* Li4CdN2 (space group R3m): derived from G₀W₀@r²SCAN (with r²SCAN's spin-orbit coupling added) computed mismatch between 2.3 eV and the gap by G0W0 with spin-orbit coupling 0.33 eV
* ilmenite NaBiO3 (space group R-3): derived from G₀W₀@r²SCAN (with r²SCAN's spin-orbit coupling added) computed mismatch between 2.3 eV and the gap by G0W0 with spin-orbit coupling 0.76 eV